DFT results

one-shot HSE06 on r2SCAN+rVV10 orbitals and geometries run on a free-standing (101) film of 8 cation layers cut from polar orthorhombic (Pca21) ZrO2, polar axis c, with 3 H2O taken up on each face and 1 × (H⁺ taken off on the positive face and H⁺ added on the negative face) per 37 Å² cell (remark: not checked against measurements) finished: surface energy per unit area (mean of both faces, relative to the crystal and free H2O at 0 K) = -0.03 J/m², E_form from bulk monoclinic P21/c and free molecular H2O at 0 K = 53.3 meV per cation, E(parent bulk) − E(monoclinic P21/c bulk) = 62.4 meV per cation, reaction energy per cell of the bare film taking up H2O (negative when exothermic) = -8.384 eV
HSE06 on r2SCAN+rVV10 geometries run on free-standing (100) slab of polar orthorhombic (Pca21) Hf0.5Zr0.5O2 with 6 cation layers, [001] polar axis, layer-by-layer Hf/Zr ordering, adsorbate-free (1×2) cell (remark: not checked against measurements) finished: surface energy per unit area (mean of both faces) = 1.45 J/m², energy with respect to the bulk monoclinic (P21/c) phase = 450.7 meV per cation, E(parent bulk) − E(monoclinic P21/c bulk) = 66.5 meV per cation, electron potential energy in vacuum outside the positive polar surface minus that outside the negative one = -0.19 eV
LDA on r2SCAN+rVV10 geometries run on a free-standing (010) film of 12 cation layers cut from polar orthorhombic (Pca21) HfO2, polar axis c, bare (remark: not checked against measurements) finished: surface energy per unit area (mean of both faces) = 2.13 J/m², energy with respect to the bulk monoclinic (P21/c) phase = 340.3 meV per cation, E(parent bulk) − E(monoclinic P21/c bulk) = 48.6 meV per cation, absolute electrostatic potential energy difference between the vacuum regions on either side of the slab = 0.00 eV
r2SCAN+rVV10 run on free-standing SnO2(100) thin film (rutile, P42/mnm, 6 cation layers), (2×1) surface cell, 2 × (O → NH) substitution per face per 30 Å² (remark: not checked against measurements) finished: surface energy per unit area (mean of both faces, relative to the crystal and free NH3 and H2O at 0 K) = 2.09 J/m², energy relative to the bulk rutile (P42/mnm) phase and free NH3 and H2O at 0 K = 660.2 meV per cation, total-energy change per substitution of NH for O on the bare film, with uptake of NH3 and release of H2O (negative when energetically favoured) = 0.385 eV
rev-vdW-DF2 run on (10-11)-oriented WAl5 surface (P6_322), outer planes as cut: Al/Al/Al/Al at depths of 0.0/0.3/0.7/1.0 Å (remark: not checked against measurements) finished: surface energy per unit area (at mid-range chemical potentials) = 1.54 J/m², surface energy per unit area (Al-poor limit) = 1.64 J/m², surface energy per unit area (Al-rich limit) = 1.44 J/m²
one-shot HSE06 on r2SCAN+rVV10 orbitals and geometries run on free-standing fluorite (Fm-3m) CeO2(100) slab with 6 cation layers, H2O coverage of 3 per 29 Å² on each side (remark: the same calculation in r2SCAN+rVV10 missed its lab check) finished: surface energy per unit area (mean of both faces, relative to the crystal and free H2O at 0 K) = -0.17 J/m², ΔE_ads per H2O vs. the bare slab (exothermic if negative) = -1.030 eV
HSE06 on r2SCAN+rVV10 geometries run on freestanding anatase (I41/amd) TiO2 (100) slab with 3 cation layers, zero adsorbate coverage (remark: not checked against measurements; it may have no barrier to the lower form; only metastable) finished: surface energy per unit area (mean of both faces) = 0.79 J/m², absolute electrostatic potential energy difference between the vacuum regions on either side of the slab = 0.00 eV
optB88-vdW//rev-vdW-DF2 run on (112)-oriented tungsten silicide surface (I4/mmm), outer planes as cut: Si/W/Si/Si at depths of 0.0/0.7/1.3/2.0 Å, axes: 3.2 × 3.2 × 7.9 Å (remark: not checked against measurements) finished: surface energy per unit area = 2.35 J/m²
LDA on rescaled PBEsol geometries run on W (Im-3m), (9 9 -2) surface, unreconstructed, vicinal to (110) (remark: not checked against measurements) finished: surface energy per unit area = 3.85 J/m²
PBEsol on r2SCAN+rVV10 geometries run on C2/m β-Ga2O3 as a free-standing (100) film of 6 cation layers, indexed with a = 12.2 Å, b = 3.0 Å, c = 5.8 Å, (2×1) slab, each surface with 2 adsorbed H2O per 35 Å² (remark: the same calculation in r2SCAN+rVV10 missed its lab check) finished: surface energy per unit area (mean of both faces, relative to the crystal and free H2O at 0 K) = -0.03 J/m², ΔE_ads per H2O vs. the bare slab (exothermic if negative) = -0.688 eV
RPBE//rev-vdW-DF2 run on (10-10)-oriented niobium disilicide surface (P6_422), outer planes as cut: Nb2/Si/Si2/Nb at depths of 0.0/0.8/1.4/2.1 Å (remark: not checked against measurements) finished: surface energy per unit area (at mid-range chemical potentials) = 2.81 J/m²
LDA on r2SCAN+rVV10 geometries run on 7-cation-layer free-standing (001) slab of C2/m θ-Al2O3, indexing cell: 11.8 × 2.9 × 5.6 Å, adsorbates: none (remark: not checked against measurements) finished: surface energy per unit area (mean of both faces) = 2.04 J/m², energy relative to the bulk α (corundum, R-3c) phase = 439.4 meV per cation, energy of the crystal that it was cut from relative to the bulk α (corundum, R-3c) phase = 127.8 meV per cation, absolute electrostatic potential energy difference between the vacuum regions on either side of the slab = 1.67 eV
LDA on rescaled PBEsol geometries run on moly disilicide, (4 3 -3) facet, C11b structure, unreconstructed, vicinal to (110) (remark: not checked against measurements) finished: surface energy per unit area = 2.70 J/m²
RPBE on rescaled PBEsol geometries run on Ru (P63/mmc), (0 1 -1 12) surface, unreconstructed, vicinal to (0001) (remark: not checked against measurements) finished: surface energy per unit area = 2.57 J/m²
optB88-vdW//rev-vdW-DF2 run on (111)-oriented dinickel silicide surface (Pnma), outer planes as cut: Si/Si/Ni2/Si at depths of 0.0/0.2/0.4/0.6 Å, axes: 5.0 × 3.7 × 7.0 Å (remark: not checked against measurements) finished: surface energy per unit area (at mid-range chemical potentials) = 1.98 J/m²
rev-vdW-DF2 run on HfSi (Pnma), (101) surface, outer planes as cut: Si/HfSi/Hf/Hf at depths of 0.0/0.4/1.5/1.9 Å, axes: 6.9 × 3.8 × 5.2 Å (remark: not checked against measurements) finished: surface energy per unit area = 2.39 J/m²
optB88-vdW//rev-vdW-DF2 run on (112)-oriented tantalum trialuminide surface (I4/mmm), axes: 3.8 × 3.8 × 8.6 Å (remark: not checked against measurements) finished: surface energy per unit area = 1.68 J/m²
LDA on r2SCAN+rVV10 geometries run on free-standing (110) film of 5 cation layers cut from zinc blende (F-43m) GaN, indexing cell: 4.5 × 4.5 × 4.5 Å, adsorbates: none (remark: not checked against measurements) finished: surface energy per unit area (mean of both faces) = 2.13 J/m², energy difference ΔE relative to the bulk P63mc wurtzite polymorph = 773.6 meV per cation, energy of the crystal that it was cut from relative to the bulk wurtzite (P63mc) phase = 11.4 meV per cation, absolute electrostatic potential energy difference between the vacuum regions on either side of the slab = 0.00 eV